Formula & System & Method & Remark & Lower limit of the common logarithm of the Mo(110)-to-Si₃N₄ uptake-rate ratio at 350 °C & Maximum log10 ratio of uptake rates, Mo(110) over Si₃N₄, at 350 °C (upper bound) \\
\hline
bare Mo(110) versus amorphous Si3N4 with 4.3 NH2 and 4.3 NH per nm² & initial uptake of bis(tert-butylimido)bis(dimethylamido)molybdenum after the inhibitor ethanol (100 Pa; a layer with a one-molecule gap in each cell wherever it stays), precursor at 10 Pa & transition-state theory on r2SCAN+rVV10 (no better than guessing on published processes) & this method missed its lab check on sticking probabilities; first steps on ideal surfaces, not a film's selectivity; one patch of a glass that a learned potential made; the limits are for a further step that takes 1 s or no time; the slab has a lower form; this approach missed its lab check on selectivity; uptake on Mo(110) is rough; uptake on Si3N4 is rough & -17.7 & -16.7 \\